First-principles data

With transition-state theory on optB88-vdW//r2SCAN+rVV10 (no better than guessing on published processes), we obtain for the initial uptake of bis(cyclopentadienyl)ruthenium with no inhibitor on clean Ru(0001) vs. amorphous InGaZnO4 with 6.9 OH/nm² (precursor partial pressure 10 Pa) (remark: r2SCAN+rVV10 missed its lab check on sticking probabilities; first steps on ideal surfaces, not a film's selectivity; one patch of a glass that a learned potential made; the slab has a lower form; this approach missed its lab check on selectivity; uptake on Ru(0001) may be too high) a lg of the substrate-to-substrate uptake rate ratio, Ru(0001) divided by InGaZnO4, T = 150 °C of 13.1, a lg of the substrate-to-substrate uptake rate ratio, Ru(0001) divided by InGaZnO4, T = 250 °C of 11.4 and a lg of the substrate-to-substrate uptake rate ratio, Ru(0001) divided by InGaZnO4, T = 350 °C of 10.2.